First-principles data

HSE06 predicts that Ca3LaP2N (Immm, no. 71) has a calculated electronic band gap of 1.43 eV.
r2SCAN+rVV10 predicts that C10H8CuN10 (P2_1/c, no. 14) has a calculated electronic band gap of 1.81 eV.
HSE06 gives RbAgYF5 (C2/c, no. 15) a calculated electronic band gap of 4.85 eV.
HSE06 predicts that Co6Be5Ge (Cmmm, no. 65) has a calculated electronic band gap of 0.00 eV.
HSE06 predicts that manganese(II) metaphosphate (MnP2O6) (C2/c, no. 15) has a calculated electronic band gap of 5.74 eV.
HSE06 predicts that GaTeF (Pm, no. 6) has a calculated electronic band gap of 2.88 eV.
r²SCAN gives LaScZn2In2 (P3m1, no. 156) a calculated electronic band gap of 0.00 eV.
HSE06 gives Bi2CuNbO6 (P2_1/c, no. 14) a calculated electronic band gap of 2.49 eV.